DFT results

formula & case & functional & remark & ¹⁷O quadrupole coupling C_Q (eQV_zz/h) [MHz] \\
\hline
a-InGaZnO4 (low density, 5.24 g/cc) & O atom (bonded to 2 In, 1 Ga and 1 Zn; 2.70 Å from the defect) at interstitial H (charge -1; as a hydroxyl; nearest metals Ga at 2.4 Å, Zn at 2.5 Å, Zn at 2.5 Å, In at 2.6 Å and In at 3.1 Å) & HSE06 on r2SCAN geometries & such values missed their lab check; a learned potential made the glass; metals trap two of the electrons, and in HSE06 such forms are almost never as stable as charge +1; includes a lasting rearrangement of the glass & -3.23 \\